Task: estimate the r²SCAN + spin-orbit coupling result for ZrAg3Cl7 (Cm).
Answer: magnitude of the valence-band spin splitting 15 meV and conduction-band spin splitting 0.00 meV

Q: What does r²SCAN+rVV10 give for Sn(BF4)F (Cc)?
A: The electron density-of-states effective mass is 4.5 mₑ, the effective conduction band density of states (300 K) is 2.4e+20 cm^-3, the CB1–CB2 separation is 0.00 eV, the effective mass of holes is 1.9 mₑ, the density-of-states mass m_d* for holes is 1.9 mₑ and the effective valence band density of states (300 K) is 6.5e+19 cm^-3.